Calculated properties

Task: estimate the ωB97X-D3(BJ) result for the gas-phase ligand-exchange reaction In(CH3)2F + Al(CH3)3 → In(CH3)3 + Al(CH3)2F.
Answer: r(In–F) of the reacting bond in the first reactant 1.98 Å, Mayer bond order of the reacting In-F bond in the first reactant 0.78, Hirshfeld charge q_In in reactant 1 0.68 e, Al–C bond length (reacting bond, second reactant) 1.96 Å, BO_Mayer(Al–C) of the reacting bond in reactant 2 1.05 and q_Hirshfeld(Al) in reactant 2 0.59 e